{"formula": "B2 LuZn", "sg": "Pm-3m, #221", "xc": "r2SCAN", "ΔH_f [eV per atom]": -0.38}